| compound | space group | functional | result |
|---|---|---|---|
| strontium chromium hafnium oxide (Sr₃Cr₂HfO₉) | C2, no. 5 | r²SCAN+U | magnitude of the Cr spin magnetic moment with spin-orbit coupling 1.64 μB |
| Hf-Nb-Mo-Zn compound HfNbMoZn | P4mm, no. 99 | r2SCAN meta-GGA | imaginary dielectric function ε2 (interband only) at 3 eV 23; imaginary dielectric function ε2 (interband only) at 5 eV 13 |
| La5Rh2In | I4/mcm | r2SCAN meta-GGA | DOS(EF) 0.85 per eV per atom |
| calcium gold antimonide (Ca₂Au₃Sb) | Pmm2, no. 25 | r2SCAN meta-GGA | number of electrons in occupied 5d states per Au atom 9.8; occupied Au 5d band center relative to the Fermi level -4.54 eV; number of electrons in occupied 5s states per Sb atom 1.8; occupied Sb 5s band center relative to the Fermi level -9.55 eV; number of electrons in occupied 5p states per Sb atom 4.1; occupied Sb 5p band center relative to the Fermi level -3.05 eV |
| Sc-Mn-Ru compound Sc₃MnRu₄ | P4/mmm, no. 123 | r2SCAN meta-GGA | ⟨V_Bader⟩(Sc) 9.9 Å3; ⟨V_Bader⟩(Mn) 10.9 Å3; ⟨V_Bader⟩(Ru) 21.0 Å3 |
| Rh-Sn compound RhSn₄ | P3₁21, no. 152 | r2SCAN meta-GGA | free-carrier plasma frequency 2.27 eV; root mean square (RMS) electron velocity on the Fermi surface 3.55 ×10⁵ m/s; bulk resistivity × electron mean free path 37.4 ×10⁻¹⁶ Ω m²; lowest free-carrier plasma energy 1.93 eV; maximum plasma frequency 2.82 eV; resistivity–mean free path product along the best axis 25.5 ×10⁻¹⁶ Ω m² |
| Rb3LaBr6 | P21/c | r²SCAN+rVV10 | mean Bader effective charge QB of Rb 0.85 e; mean Bader effective charge QB of La 2.02 e; mean Bader effective charge QB of Br -0.76 e |
| Cs4SnO4 | P21/c | r²SCAN+rVV10 | modulus of rigidity (G) 9.9 GPa; Young's modulus (Y) 26.7 GPa; Poisson's ratio (μ) 0.35; density ρ 5.23 g/cm³; bulk modulus 27.9 GPa; A^U 0.63 |
| sodium hafnium fluoride (Na₅Hf₂F₁₃) | C2/m, no. 12 | r2SCAN meta-GGA | binding energy per atom relative to free atoms (SOC included) 5.05 eV/atom |
| strontium platinum arsenide (SrPt₃As) | P4mm, no. 99 | r2SCAN meta-GGA | imaginary dielectric function ε2 (interband only) at 3 eV 9.7; imaginary dielectric function ε2 (interband only) at 5 eV 5.7 |
| scandium palladium carbide (Sc₆PdC₄) | Cmcm, no. 63 | r2SCAN meta-GGA | Sc 3d partial density of states at the Fermi level per eV per Sc atom 0.11; Pd 4d partial density of states at the Fermi level per eV per Pd atom 0.025; C 2p partial density of states at the Fermi level per eV per C atom 0.17 |
| Sr-Pt-Au-In compound Sr₂Pt₄AuIn₃ | P4̄m2, no. 115 | r2SCAN meta-GGA | 11 component of the elastic stiffness tensor in Voigt notation 108 GPa; 12 component of the elastic stiffness tensor in Voigt notation 73.3 GPa; 13 component of the elastic stiffness tensor in Voigt notation 89.9 GPa; 33 component of the elastic stiffness tensor in Voigt notation 141 GPa; 44 component of the elastic stiffness tensor in Voigt notation 20.6 GPa; 66 component of the elastic stiffness tensor in Voigt notation 28.8 GPa |
| SrLa5Bi6 | C2/m | r²SCAN+rVV10 | ρλ product along the least favorable axis 45.1 ×10⁻¹⁶ Ω m² |
| cadmium platinum plutonium oxide (Cd₂PtPuO₆) | C2/m, no. 12 | r2SCAN meta-GGA | conduction-band density-of-states effective mass 21 m_0; effective density of states in the conduction band at 300 K 2.4e+21 per cm³; ΔE to next CB (same spin) 0.11 eV; hole effective mass mh* 2.6 m_0; mh* (DOS) 6.4 m_0; effective density of states in the valence band at 300 K 4e+20 per cm³ |
| Ba3Zn2Bi4 | C2/m | r²SCAN+rVV10 | mean Bader effective charge QB of Ba 1.26 e; mean Bader effective charge QB of Zn 0.11 e; mean Bader effective charge QB of Bi -1.00 e |
| C13H13NO2S | P21 | r²SCAN+rVV10 | V/N 9.4 Å³ per atom |
| Sc6Ge2PTe3 | C2/m | r2SCAN meta-GGA | free-carrier plasma frequency 2.86 eV; root mean square (RMS) electron velocity on the Fermi surface 5.47 ×10⁵ m/s; bulk resistivity × electron mean free path 33.6 ×10⁻¹⁶ Ω m²; lowest free-carrier plasma energy 2.45 eV; maximum plasma frequency 3.07 eV; resistivity–mean free path product along the best axis 29.9 ×10⁻¹⁶ Ω m² |
| Ag6BrCl5 | P3m1 | r²SCAN+rVV10 | electron effective mass m* 0.30 m_0 |
| SrBeTh2N4 | Cmcm | r2SCAN meta-GGA | V/N 16.1 Å³ per atom |
| Ca-Ti-Al compound CaTi₂Al₂₀ | Fd3̄m, no. 227 | r2SCAN meta-GGA | ε1 at 633 nm -19; imaginary relative permittivity (2nk) at 633 nm 34 |
| Sc-Ir-Ga compound ScIr₂Ga₇ | I4/mmm, no. 139 | r2SCAN meta-GGA | formation energy -0.50 eV/atom |
| barium gallium selenide (BaGa₂Se₄) | Cccm, no. 66 | r²SCAN+rVV10 | number of electrons in occupied 5p states per Ba atom 6.0; occupied Ba 5p band center relative to the valence band maximum -12.13 eV; number of electrons in occupied 4s states per Ga atom 1.0; occupied Ga 4s band center relative to the valence band maximum -6.51 eV; number of electrons in occupied 4p states per Ga atom 1.7; number of electrons in occupied 4p states per Se atom 4.7 |
| terbium dysprosium yttrium nitride (TbDy₂YN₄) | P2/m, no. 10 | r²SCAN shifted to the HSE06 gap | zero-frequency electronic refractive index 3.08; clamped-ion dielectric permittivity ε(∞) 9.48; 589 nm refractive index 2.91; long-wavelength birefringence 0.003; optical birefringence at 589 nm 0.000; threshold energy for direct absorption of 1 per micrometer 1.19 eV |
| Mg-Ga-Sn compound MgGa₂Sn₂ | P4/mbm, no. 127 | r2SCAN meta-GGA | dNN(Ga–Ga) 2.56 angstrom; nearest-neighbour bond length d(Ga–Sn) 2.88 angstrom; nearest-neighbour bond length d(Mg–Ga) 2.92 angstrom |
| LiMg2HgF8 | Cmmm | r2SCAN meta-GGA | formation energy -2.82 eV/atom |
| bismuth aluminum chromium oxide (Bi₂AlCrO₆) | R3, no. 146 | r²SCAN+U | compression modulus 137 GPa |
| ZnGaON | Pmc2₁, no. 26 | r2SCAN meta-GGA | electron effective mass along c 0.18 m_0; effective mass of electrons along the crystallographic b axis 0.19 m_0; electron effective mass along a 0.22 m_0 |
| beryllium manganese fluoride (Be₂MnF₆) | C2/c, no. 15 | r²SCAN+U | formation energy -3.31 eV/atom |
| WSe6ICl6 | P-1 | r²SCAN+U+rVV10 | 24 component of the elastic stiffness tensor in Voigt notation 1.5 GPa; 25 component of the elastic stiffness tensor in Voigt notation 1.7 GPa; 26 component of the elastic stiffness tensor in Voigt notation 3.0 GPa; 34 component of the elastic stiffness tensor in Voigt notation 1.1 GPa; 35 component of the elastic stiffness tensor in Voigt notation -1.8 GPa; 36 component of the elastic stiffness tensor in Voigt notation 1.9 GPa |
| Y-Ni-In compound Y₃Ni₃In | Cmcm, no. 63 | r2SCAN meta-GGA | imaginary dielectric function ε2 (interband only) at 3 eV 11; imaginary dielectric function ε2 (interband only) at 5 eV 5.6 |
| Na-Ir-In compound NaIrIn₅ | P4/mmm, no. 123 | r2SCAN meta-GGA | ε1 at 633 nm -10; imaginary relative permittivity (2nk) at 633 nm 25 |
| Li₂PuSbSe₄ | P2/m, no. 10 | r2SCAN meta-GGA | magnetic moment 0.00 μB per atom |